Simulation summary

## diamond-cubic germanium (Fd-3m), S_Ge-Sn_Ge, at the experimental lattice parameters, charge state +2
r2SCAN results
remark: such values missed their lab check; one k-point can split like atoms by about 0.3 eV
initial-state Ge 2p core-level binding energy shift relative to the pristine crystal, averaged over 3 atoms at 5.1 Å from the defect center (lower value of 2 inequivalent site types at that distance): 0.34 eV
germanium 2p initial-state chemical shift in binding energy, referenced to the perfect lattice and averaged over the 2 atoms in the higher-valued of 2 distinct sets lying 5.1 Å from the centre of the defect: 0.44 eV